Calculated properties

r2SCAN+rVV10 gives monoclinic actinium uranium sulfide (AcUS₄) in C2/c an electron density of states mass of 3.8 m_e, an effective density of conduction states at 300 K of 1.9e+20 per cm³, a distance to the next conduction band of its spin of 0.05 eV, a hole density of states mass of 25 m_e, an effective density of valence states at 300 K of 3.2e+21 per cm³ and a distance to the next valence band of its spin of 0.00 eV.

r2SCAN+rVV10 predicts that Rb2SiTe2Se in C2/m has an electron density of states mass of 0.92 m_e, an effective density of conduction states at 300 K of 2.2e+19 per cm³, a distance to the next conduction band of 0.78 eV, a hole mass of 1.8 m_e, a hole density of states mass of 2.3 m_e and an effective density of valence states at 300 K of 8.6e+19 per cm³.

r2SCAN+rVV10 predicts that triclinic C₁₂H₁₂O₇ in P1̄ has an electron density of states mass of 8.3 m_e, an effective density of conduction states at 300 K of 6e+20 per cm³, a distance to the next conduction band of 0.00 eV, a hole mass of 8.4 m_e, a hole density of states mass of 6.0 m_e and an effective density of valence states at 300 K of 3.7e+20 per cm³.

r²SCAN predicts that cubic gallium phosphide has an electron density of states mass of 1.3 m_e, an effective density of conduction states at 300 K of 3.7e+19 per cm³, a distance to the next conduction band of 0.18 eV, a hole mass of 0.41 m_e, a hole density of states mass of 1.4 m_e and an effective density of valence states at 300 K of 4.1e+19 per cm³. Measurements on it find a hole mass of 0.5 m_e (mean value).